stannite Cu2HgSiTe4, biaxial ε_∥ = +2%, (110) plane by HISS+SOC → calculated min. direct gap 0.876 eV, strain energy 7.141 meV atom⁻¹, half-trace of the in-plane stress tensor (compression negative) 2.014 GPa
CdGaAlSSe3 [P1, No. 1], biaxial ε_∥ = -1%, (001) plane by SevenNet-0 (machine-learned potential) → softest optical mode frequency at q = 0 (negative if unstable) 59.97 cm^-1
YBi3O2S4 [Cm, No. 8] by SevenNet-0 (machine-learned potential) → mean atomic volume 21 Å^3/atom
YFeSi [P4/nmm, No. 129] by DFT-r2SCAN → D(E) averaged from about 0.2 eV below to about 0.2 eV above E_F 0.753 states/eV per atom
CuZnIn [F-43m, No. 216] by DFT-HSE06 → calculated electronic band gap 0.0 eV
LuNbO4 [P2/c, No. 13] by DFT-r2SCAN (remark: without LO-TO splitting) → highest Γ-point phonon frequency 807 cm^-1
corundum V2O3 [R-3c, No. 167], biaxial ε_∥ = -1%, (11-20) plane by DFT-PBEsol → lattice parameter a 4.751 Å, c 14.09 Å, mass per unit volume 5.369 g cm⁻³, mean nearest-neighbor separation 1.936 Å, minimum first-shell distance around O 1.935 Å, maximum distance from O to its first-shell neighbors 2.010 Å; vs lab value: unstrained V2O3 (R-3c): density = 4.87 g/cm³ (293 K); unstrained V2O3 (corundum, R-3c): a = 4.952, c = 14.005 Å (298 K)
TaNbPt [Fmmm, No. 69] by HSE12s+SOC → calculated electronic band gap 0.0 eV